DFT-HSE06 run on rutile GeO2 (P42/mnm), Hg on Ge's site, charge -1, spin 1/2, about D2h symmetry, nucleus: Ge with 6 O at 1.78 to 1.93 Å, 3.5 Å from the atom with the most spin, mean of 4 alike finished: e²qQ/h of ⁷³Ge = 44.9 MHz, η = 0.23, net spin within the atom's Voronoi cell = 0.000 electrons